Calculations on RuY₂O₆ (C2/c) with r2SCAN+rVV10 yield a total magnetic moment per atom of 0.00 μB per atom.

With r²SCAN, we obtain for Cu2TaO3 (Cmcm) a total magnetic moment per atom of 0.00 μB per atom.

Calculations on RhMn₂H₄Br (P4̄m2) with r2SCAN+rVV10 yield a total magnetic moment per atom of 0.00 μB per atom.

With r2SCAN+rVV10, we obtain for CrPt₂O₇ (P2₁) a total magnetic moment per atom of 0.00 μB per atom.